DFT results

Q: What does B3LYP-D4/C-PCM give for the transition state in the aqueous cleavage of the Ga-O bond of [Ga(H2O)5-OH2]³⁺ by water (3 further explicit waters, in pure water, water exchange; at this point: Ga-O breaks) (remark: continuum solvation is poor at so high a charge)?
A: The Ga–O(leaving group) distance is 2.879 Å and the magnitude of the imaginary frequency ν‡ is 107 cm^-1.

Q: What does B3LYP-D4/C-PCM give for the first transition state in the aqueous cleavage of the Ga-O bond of [Ga(OH)3-OSi(OH)3]⁻ (a cluster model of a silicate of Ga) by H2O2 (keeping its O-O bond) (3 further explicit waters, etchant at 1 mol/L, a path on which the metal first binds the new group; at this point: Ga-O forms and H transfer)?
A: The Ga–O(leaving group) distance is 1.836 Å, the magnitude of the imaginary frequency ν‡ is 63 cm^-1, the bond-forming Ga–O distance is 3.024 Å and the angle between the forming bond and the leaving-group bond is 85 °.

Task: estimate the B3LYP-D4/C-PCM result for the intermediate in the aqueous cleavage of the Ga-O bond of [Ga(OH)3-OSi(OH)3]⁻ (a cluster model of a silicate of Ga) by F⁻ (3 further explicit waters, etchant at 1 mol/L, a path on which the metal first binds the new group; at this point: with the bond whole and a new group other than water on the metal) (remark: continuum solvation is poor at so high a charge).
Answer: Ga–O(leaving group) distance 1.912 Å, Ga–F distance to the incoming group 2.075 Å and angle between the newly bound group and the leaving group at the reaction center 89 °

Task: estimate the ωB97X-D3(BJ) result for gaseous Ga(OSiH3) (name: (siloxo)gallium).
Answer: gallium–oxygen distance 1.802 Å

Task: estimate the B3LYP-D4/C-PCM result for the second transition state in the aqueous cleavage of the Ga-O bond of GaF2(H2O)-OGa(OH)2(H2O) (a cluster model of Ga2O3) by F⁻ (3 further explicit waters, etchant at 1 mol/L, a path on which the metal first binds the new group; at this point: Ga-O breaks).
Answer: Ga–O(leaving group) distance 2.913 Å and magnitude of the imaginary frequency ν‡ 85 cm^-1

Q: What does PBE0-D3(BJ) give for gaseous Ga(OH)2?
A: The coordination bond length Ga-O, central atom to ligand is 1.790 Å, the IAO charge on the central Ga is 0.83 e and the Bader charge of the central Ga atom is 1.21 e.

Task: estimate the B3LYP-D4/C-PCM result for the first intermediate in the aqueous cleavage of the Ga-O bond of [Ga(OH)3-OSi(OH)3]⁻ (a cluster model of a silicate of Ga) by H2O2 (keeping its O-O bond) (3 further explicit waters, etchant at 1 mol/L, a path on which the metal first binds the new group; at this point: with the bond whole and a new group other than water on the metal).
Answer: Ga–O(leaving group) distance 1.847 Å

Q: What does B3LYP-D4/C-PCM give for the second transition state in the aqueous cleavage of the Ga-O bond of [Ga(OH)3-OSi(OH)3]⁻ (a cluster model of a silicate of Ga) by H2O2 (keeping its O-O bond) (3 further explicit waters, etchant at 1 mol/L, a path on which the metal first binds the new group; at this point: 2 H transfers)?
A: The Ga–O(leaving group) distance is 2.061 Å and the magnitude of the imaginary frequency ν‡ is 922 cm^-1.

Q: What does B3LYP-D4/C-PCM give for INT2 for Ga–O bond cleavage in Ga(OH)F(H2O)-OGa(OH)2(H2O) (Ga2O3 cluster model) by aqueous HF2⁻ (3 further explicit waters, etchant at 1 mol/L, a path on which the metal first binds the new group; at this point: with the bond whole and a new group other than water on the metal)?
A: The Ga–O(leaving group) distance is 2.023 Å.

Task: estimate the B3LYP-D4/C-PCM result for the third transition state in the aqueous cleavage of the Ga-O bond of Ga(OH)2(H2O)-OGa(OH)2(H2O) (a cluster model of Ga2O3) by NH2OH (by its O) (3 further explicit waters, etchant at 1 mol/L, a path on which the metal first binds the new group; at this point: Ga-O breaks).
Answer: Ga–O(leaving group) distance 2.754 Å and magnitude of the imaginary frequency ν‡ 102 cm^-1

Q: What does B3LYP-D4/C-PCM give for the first intermediate in the aqueous cleavage of the Ga-O bond of Ga(OH)2(H2O)-OSi(OH)3 (a cluster model of a silicate of Ga) by F⁻ (3 further explicit waters, etchant at 1 mol/L, a path on which the metal first binds the new group; at this point: with the bond whole and a new group other than water on the metal)?
A: The Ga–O(leaving group) distance is 1.836 Å, the Ga–F distance to the incoming group is 1.832 Å and the angle between the newly bound group and the leaving group at the reaction center is 107 °.